DFT results

TiO$_2$ anatase, epitaxial (112) film, -0.5% in-plane biaxial strain, C2/c symmetry; r2SCAN+rVV10 (remark: not checked against measurements); average bond length at the Ti sites: 1.943 Å; smallest nearest-neighbor distance around Ti: 1.926 Å; ECoN(Ti): 6; largest Ti displacement magnitude u$_{max}$ from ideal positions: 0.01 Å; largest O displacement magnitude u$_{max}$ from ideal positions: 0.01 Å